First-principles data

formula & space group & case & theory & energy relative to the P63/mmc phase [meV per atom] \\
\hline
titanium(IV) oxide & P6₂22, no. 180 & starting from the P6222 structure & DFT-PBEsol & 8.61 \\